{"compound": "AlFe₅Si₄", "space_group": "P4/mmm", "method": "HSE12", "density of states within about 0.2 eV of the Fermi energy [states/eV per atom]": 0.114}
{"compound": "IrTi₆Ge₂", "space_group": "P-62m", "system": "neutral interstitial O, pure-element reservoirs, 27-atom supercell", "method": "r2SCAN+D3(BJ)", "defect formation energy [eV]": -3.83}
{"compound": "Y2IrNiB2N2", "space_group": "P-4m2", "system": "neutral Ir vacancy, 32-atom cell, from the pure elements", "method": "PET-OMat-S (machine-learned potential)", "defect formation energy [eV]": 3.03}
{"compound": "Sc₅N₄", "space_group": "R-3m", "method": "MVS", "density of states within about 0.4 eV of the Fermi energy [states/eV per atom]": 0.306}
{"compound": "GeSi₂", "space_group": "Pm", "method": "r²SCAN", "cell parameter a [Å]": 6.747, "unit-cell parameter b [Å]": 3.899, "c [Å]": 9.542}
{"compound": "In₃Na", "space_group": "Pm-3m", "system": "neutral interstitial O, 32-atom host supercell, In-rich regime", "method": "HSE", "remark": "doubtful: it includes the strain energy of another functional's geometry", "defect formation energy [eV]": -1.78}
{"compound": "ordered In₀.₂₅Al₀.₇₅P₀.₅As₀.₅", "space_group": "P3m1", "system": "S at the P position (next to 1 Al and 3 In), substitution level 1/18", "method": "r²SCAN", "energy of substitution [eV]": 0.32}
{"compound": "AgKCO₃", "space_group": "Ibca", "system": "Si at the C position, substitution level 1/4", "method": "r²SCAN", "energy of substitution [eV]": -2.08}
{"compound": "GaPd₂Ti₂Sb", "space_group": "I-42d", "method": "GGA-PBEsol", "remark": "without LO-TO splitting", "highest-frequency Γ mode without LO–TO splitting [cm⁻¹]": 268}
{"compound": "AlTiRh₃Ir₃", "space_group": "Fmmm", "method": "PET-OMAD-S (machine-learned potential)", "G_Hill [GPa]": 135.7, "modulus of elasticity (Hill average) [GPa]": 347.2, "maximum phonon frequency at Γ (simulation cell) [cm⁻¹]": 298.1, "energy relative to the composition-weighted average of Ir₃Rh₃Al₂ and Ir₃Rh₃Ti₂ in their Pmmm forms [meV atom⁻¹]": -7.390, "ν (Hill average)": 0.280, "polycrystalline longitudinal elastic wave velocity v_l [km/s]": 5.538}
{"compound": "Al₅Ir₄Nb", "space_group": "P4/mmm", "system": "Ge at the Al position (site 3 of 3), substitution level 1/20", "method": "OFR2", "density of states within about 0.4 eV of the Fermi energy [states/eV per atom]": 0.348}
{"compound": "CoZrSi₃(100)", "space_group": "Cmmm", "system": "film thickness 5.7 Å", "method": "DFT-LDA", "remark": "doubtful: it includes the strain energy of another functional's geometry", "γ_surf [J/m2]": 2.21}
{"compound": "Sn₃Ge₃STe₅", "space_group": "P1", "method": "HSE", "computed maximum gap around the Fermi energy [eV]": 0.366, "computed energy gap between occupied and unoccupied states [eV]": 0.366}
{"compound": "AgV₄Te₈", "space_group": "I-4m2", "system": "neutral Te vacancy (4-fold site), 26 atoms/cell", "method": "GGA-PBEsol", "density of states within about 0.4 eV of the Fermi energy [states/eV per atom]": 0.608, "electron spin polarization in an energy window around E_F [%]": 20.31, "total spin moment m_s of the cell [Bohr magnetons]": 12.71, "maximum spin magnetic moment on a single atom [Bohr magnetons]": 1.662}
{"compound": "LaCoN3", "space_group": "P-1", "system": "neutral Co vacancy, 30-atom cell", "method": "LDA+U", "total spin moment m_s of the cell [Bohr magnetons]": 5, "maximum spin magnetic moment on a single atom [Bohr magnetons]": 1.544}
{"compound": "Ru₃Cr", "space_group": "Pmmn", "method": "HSE", "remark": "doubtful: it includes the strain energy of another functional's geometry", "ΔH_f [eV/atom]": 0.34}
{"compound": "NiIr₂La₂", "space_group": "Immm", "method": "HSE", "density of states within about 0.2 eV of the Fermi energy [states/eV per atom]": 0.365}
{"compound": "Cu₅Ni₂Pt(100)", "space_group": "I4/mmm", "system": "film thickness 7.2 Å", "method": "r²SCAN", "density of states within about 0.2 eV of the Fermi energy [states/eV per atom]": 0.854}
{"compound": "chalcopyrite AlAgS₂", "space_group": "I-42d", "system": "Te at the Al position, substitution level 1/10", "method": "MACE-MPA-0+D3(BJ) (machine-learned potential)", "energy of substitution [eV]": 4.19}
{"compound": "MgCu5", "space_group": "P6/mmm", "system": "Zn substituting for Mg, 1 in 6", "method": "AM05", "density of states within about 0.4 eV of the Fermi energy [states/eV per atom]": 0.325}
{"compound": "PtRh₄Ti₅(101)", "space_group": "P4/mmm", "system": "film thickness 11.4 Å", "method": "PET-OMat-S (machine-learned potential)", "γ_surf [J/m2]": 2.04}
{"compound": "HfCu₂Se₃", "space_group": "P2₁/m", "system": "neutral Cu vacancy (9-fold site), pure-element reservoirs, 24-atom supercell", "method": "r2SCAN+D3(BJ)", "defect formation energy [eV]": -0.04}
{"compound": "Ti₄Si₂CN", "space_group": "P-3m1", "system": "neutral Ti vacancy (next to 3 N), pure-element reservoirs, 32-atom supercell", "method": "r²SCAN", "remark": "doubtful", "defect formation energy [eV]": 3.17}
{"compound": "HfCs₂Cl₄Br₂(100)", "space_group": "C2/m", "system": "film thickness 12.7 Å", "method": "HISS+SOC", "computed E_g^dir [eV]": 5.611}